Simulation summary

| Crystal | Space group | Functional | Remark | Result |
|---|---|---|---|---|
| HfZr<sub>2</sub>CoCu<sub>2</sub>Al<sub>3</sub> | Amm2, no. 38 | r²SCAN | metallic, and in good metals electrons carry most of the heat | K/G 1.92; longitudinal sound velocity v<sub>L</sub> 5.75 km s⁻¹; S-wave velocity V<sub>S</sub> 3.18 km s⁻¹; Debye velocity 3.55 km s⁻¹; T<sub>Debye</sub> 418 K; κ<sub>ph</sub>,min 1.1 W/(m K) |
| Pd<sub>5</sub>BiSe | P4/mmm, no. 123 | r²SCAN | - | spectral extent of optical hyperbolicity 0.00 eV; avg. Im ε<sub>inter</sub> for λ from 800 to 2500 nm 29 |
| NaScCr<sub>2</sub>O<sub>8</sub>·2H<sub>2</sub>O | C2/c, no. 15 | r²SCAN | - | electron m* (∥ b) 1.9 m0; m<sub>e</sub>* at 10° from the (100) plane normal 11 m0; electron mass 10° off the c-axis 26 m0 |
| MnCu<sub>2</sub>Au<sub>2</sub> | C2/m, no. 12 | r²SCAN | - | product of resistivity and electron mean free path along the least favourable axis 11.2 ×10⁻¹⁶ Ω m²; transport spin polarization P<sub>t</sub> 43 % |